Computed values

formula, system, functional, remark, ΔE vs. bulk m-phase (P21/c) and free H2O at 0 K [meV per cation]
vacuum-separated HfO2 (101) slab containing 5 cation planes and constructed from the tetragonal structure (space group P42/nmc), "indexed with a = 3.6 Å, b = 3.6 Å, c = 5.2 Å, coverage of 2 H2O per 45 Å² on each surface", LDA on r2SCAN+rVV10 geometries, not checked against measurements; it may have no barrier to the lower form; only metastable, 150.6
Pbcn ZrO2 (100) slab in vacuum (6 cation layers), "indexed with a = 5.0 Å, b = 5.6 Å, c = 5.2 Å, coverage of 1 H2O per 29 Å² on each surface", r2SCAN+rVV10, not checked against measurements; the Pbcn crystal isn't quite a minimum, 432.6